Calculated properties

Within r2SCAN+U+rVV10, GaMoO₃(001) surface (space group P2₁/m) is found to have an E_surf of 0.62 J m-2. Hf₃ZrN₄(101̄0) surface (space group P6₃/mmc) was studied in r2SCAN, where its E_surf equals 2.06 J m-2. Within r2SCAN, W₁₅InB₁₆(110) surface (space group C2) is found to have an E_surf of 2.22 J m-2. Within r2SCAN, U₃Co₂Si₇(151) surface (space group Cmmm) is found to have an E_surf of 1.43 J m-2. barium metatantalate(010) surface (space group Pbam) (alternative termination) was studied in r2SCAN, where its E_surf equals 1.38 J m-2. The (0001) surface of V5CAs3 (space group P63/mcm) was studied in r2SCAN, where its E_surf equals 1.16 J m-2. Within r2SCAN, Sr₂PO₃N(001) surface (space group Pnma) is found to have an E_surf of 0.91 J m-2. Within r2SCAN, the (011) surface of RbNdZnSe3 (space group Cmcm) is found to have an E_surf of 0.39 J m-2. Within PBEsol, the (001) surface of TiNb2 (space group Cmcm) is found to have an E_surf of 2.10 J m-2. Within r2SCAN, SrAlSiH(112̄0) surface (space group P3m1) is found to have an E_surf of 1.00 J m-2. Within PBEsol, trinickel boride(111) surface (space group Pnma) (NM calculation) is found to have an E_surf of 2.72 J m-2. Within r2SCAN, Ca₇Mg₄AuO₁₂(111) surface (space group Cm) is found to have an E_surf of 0.73 J m-2.